monoclinic Ni2P2O7(110) surface (C2/m), film 5.0 angstroms in thickness | r2SCAN (remark: not the ground state) | maximum local spin moment 1.691 μ_B
trigonal Cd2MgSSe2 (P3m1), Bi_Se defect (next to 3 Cd and 3 Mg), substituted fraction x = 1/18 | HSE12 | maximum local spin moment 0.287 μ_B